Simulation summary

* the gas-phase dissociative electron attachment e⁻ + HfMeF3 → HfF3⁻ + CH3: PBE0-D3(BJ)//ωB97X-D3(BJ) (remark: not checked against measurements) thermochemical threshold at 0 K 2.24 eV
* electron-induced loss of a singly charged hydrogen cation from gas-phase Hf(O)H leaving neutral HfO and 2 free electrons: PBE0-D3(BJ)//ωB97X-D3(BJ) (remark: not checked against measurements) thermochemical threshold at 0 K 15.96 eV
* e + SiHF → F + SiH+ + 2e (dissociative ionization, gas phase): CCSD(T)//ωB97X-D3(BJ) (remark: not checked against measurements) thermochemical threshold at 0 K 14.08 eV
* Bi(OH)⁻ + OH channel of dissociative attachment to Bi(OH)$_2$ in the gas phase: B2GP-PLYP-D3(BJ)//ωB97X-D3(BJ) (remark: not checked against measurements) thermochemical threshold at 0 K 1.62 eV
* gas-phase dissociative electron attachment e⁻ + GeMe2(iPr) → GeMe2 + iPr⁻: r2SCAN-D4//ωB97X-D3(BJ) (remark: not checked against measurements; a structure keeps a stray imaginary mode) thermochemical threshold at 0 K 2.14 eV
* gas-phase dissociative electron attachment e⁻ + SnF4(NMe3) → SnF3(NMe3)⁻ (as loosely held pieces) + F: r2SCAN-D4//ωB97X-D3(BJ) (remark: not checked against measurements) thermochemical threshold at 0 K 1.71 eV
* dissociative electron attachment to gas-phase CHClI yielding Cl⁻ and CHI: ωB97M-V//ωB97X-D3(BJ) (remark: not checked against measurements; a ground state's spin is unsure) thermochemical threshold at 0 K 0.15 eV
* gas-phase reaction e + TiF$_2$(NH$_2$) → NH$_2$⁺ + TiF$_2$ + 2e: PBE0-D3(BJ)//ωB97X-D3(BJ) (remark: not checked against measurements) thermochemical threshold at 0 K 15.12 eV
* dissociative electron attachment to gas-phase ZrCl$_2$(NH$_2$)$_2$ yielding Cl⁻ and ZrCl(NH$_2$)$_2$: B2GP-PLYP-D3(BJ)//ωB97X-D3(BJ) (remark: not checked against measurements) thermochemical threshold at 0 K 1.62 eV
* RhCl2 + O⁺ + 2e⁻ channel in the electron ionization of gas-phase RhOCl2: CCSD(T)//ωB97X-D3(BJ) (remark: not checked against measurements; some of this molecule's thresholds have a large triples correction) thermochemical threshold at 0 K 17.16 eV
* gas-phase ion-pair dissociation e⁻ + MoBr$_2$ → MoBr⁺ + Br⁻ + e⁻: PBE0-D3(BJ)//ωB97X-D3(BJ) (remark: not checked against measurements) thermochemical threshold at 0 K 8.11 eV
* the gas-phase dissociative electron attachment e⁻ + Si(CF3)4 → Si(CF3)3 + CF3⁻: ωB97M-V//ωB97X-D3(BJ) (remark: not checked against measurements) thermochemical threshold at 0 K 1.81 eV
* gas-phase dissociative ionization e⁻ + ZnMeF → ZnMe + F⁺ + 2 e⁻: CCSD(T)//ωB97X-D3(BJ) (remark: not checked against measurements) thermochemical threshold at 0 K 22.96 eV
* electron-attachment-induced fragmentation of vapor-phase PFBr$_2$ into PBr$_2$⁻ and neutral F: PBE0-D3(BJ)//ωB97X-D3(BJ) (remark: not checked against measurements) thermochemical threshold at 0 K 3.02 eV
* the gas-phase ion-pair formation e⁻ + Ni(MeCp)(OH) → Ni(OH)⁺ + MeCp⁻ + e⁻: PBE0-D3(BJ)//ωB97X-D3(BJ) (remark: not checked against measurements) thermochemical threshold at 0 K 10.18 eV
* gas-phase ion-pair dissociation e⁻ + GeH$_2$ → GeH⁺ + H⁻ + e⁻: ωB97M-V//ωB97X-D3(BJ) (remark: not checked against measurements) thermochemical threshold at 0 K 9.82 eV
* gas-phase dissociative electron attachment e⁻ + GeH3(NMe2) → GeH3⁻ + NMe2: ωB97M-V//ωB97X-D3(BJ) (remark: not checked against measurements) thermochemical threshold at 0 K 1.35 eV
* e + CuHCl → H + CuCl+ + 2e (dissociative ionization, gas phase): B2GP-PLYP-D3(BJ)//ωB97X-D3(BJ) (remark: not checked against measurements) thermochemical threshold at 0 K 10.95 eV
* the gas-phase dissociative electron attachment e⁻ + ReO(OH) → ReO⁻ + OH: CCSD(T)//ωB97X-D3(BJ) (remark: not checked against measurements; some of this molecule's thresholds have a large triples correction) thermochemical threshold at 0 K 3.40 eV
* gas-phase dissociative ionization e⁻ + ZnMe(OtBu) → ZnMe⁺ + OtBu + 2 e⁻: r2SCAN-D4//ωB97X-D3(BJ) (remark: not checked against measurements) thermochemical threshold at 0 K 11.12 eV
* electron-impact ion-pair formation from gas-phase MgCl(SH) yielding MgCl⁺ and SH⁻: CCSD(T)//ωB97X-D3(BJ) (remark: not checked against measurements) thermochemical threshold at 0 K 9.00 eV
* the gas-phase dissociative electron attachment e⁻ + MoCl3(NCMe) → MoCl2(NCMe) + Cl⁻, NCMe: acetonitrile: ωB97M-V//ωB97X-D3(BJ) (remark: not checked against measurements) thermochemical threshold at 0 K -0.47 eV
* the gas-phase dissociative ionization e⁻ + RhCp(PMe3) → RhCp + PMe3⁺ + 2 e⁻: r2SCAN-D4//ωB97X-D3(BJ) (remark: not checked against measurements; a ground state's spin is unsure) thermochemical threshold at 0 K 9.74 eV
* gas-phase dissociative electron attachment e⁻ + Hnacnac → CH3NC(CH3)CHC(CH3)NH + CH3⁻, parent molecule: N,N'-dimethyl-2,4-pentanediimine (enamine): PBE0-D3(BJ)//ωB97X-D3(BJ) (remark: not checked against measurements) thermochemical threshold at 0 K 3.20 eV
* the gas-phase ion-pair formation e⁻ + WF3Cl3 → WF3Cl2⁺ + Cl⁻ + e⁻: PBE0-D3(BJ)//ωB97X-D3(BJ) (remark: not checked against measurements) thermochemical threshold at 0 K 7.87 eV
* gas-phase ion-pair dissociation e⁻ + NbFCl → NbF⁺ + Cl⁻ + e⁻: PBE0-D3(BJ)//ωB97X-D3(BJ) (remark: not checked against measurements) thermochemical threshold at 0 K 8.91 eV
* gas-phase dissociative ionization e⁻ + EtCHO → CH2CHO + CH3⁺ + 2 e⁻, parent molecule: propanal: r2SCAN-D4//ωB97X-D3(BJ) thermochemical threshold at 0 K 13.31 eV
* electron-induced loss of a singly charged chlorine cation from gas-phase SiH$_2$ClI leaving neutral SiH$_2$I and 2 free electrons: PBE0-D3(BJ)//ωB97X-D3(BJ) (remark: not checked against measurements) thermochemical threshold at 0 K 17.46 eV
* gas-phase ion-pair formation e⁻ + AlMe2Cl → AlMeCl⁺ + CH3⁻ + e⁻: PBE0-D3(BJ)//ωB97X-D3(BJ) (remark: not checked against measurements) thermochemical threshold at 0 K 10.49 eV
* dissociative electron attachment to gas-phase PtOBr$_2$ yielding O⁻ and PtBr$_2$: PBE0-D3(BJ)//ωB97X-D3(BJ) (remark: not checked against measurements; a ground state's spin is unsure) thermochemical threshold at 0 K 1.19 eV
* gas-phase dissociative ionization e⁻ + TeCl(NMe2) → Te(NMe2)⁺ + Cl + 2 e⁻: r2SCAN-D4//ωB97X-D3(BJ) (remark: not checked against measurements) thermochemical threshold at 0 K 10.18 eV
* electron-attachment-induced fragmentation of vapor-phase SbHBr into SbH⁻ and neutral Br: ωB97M-V//ωB97X-D3(BJ) (remark: not checked against measurements) thermochemical threshold at 0 K 1.31 eV